## Al substituting for Ti at the coincidence interface of C54 TiSi2(001) with Ta-terminated WC-type TaN(0001), one solute atom per 1.38 nm², matched at 7:19 surface cells, rotated by 4.2°, TaN strained by -1.2% and -1.8%, with a the shortest axis and c the longest
r²SCAN results
remark: not checked against measurements; an idealized interface, with no sites tried inside the TaN; the host has moments that may be an artifact; the conductor would break within itself first
bulk-to-surface segregation energy (substitutional in TiSi<sub>2</sub> to the TaN fracture face, negative when the surface is preferred): -2.22 eV

## As substituting for Si at the coincidence interface of C54 TiSi2(001) with bcc Ta(110), one solute atom per 1.18 nm², matched at 6:15 surface cells, rotated by 10.7°, Ta strained by 1.6% and 0.2%, with a the shortest axis and c the longest
r²SCAN results
remark: not checked against measurements; an idealized interface, with no sites tried inside the Ta; the conductor would break within itself first
free-surface segregation energy from a substitutional site in bulk TiSi2 (negative if bound) (solute on the Ta fracture surface): -1.28 eV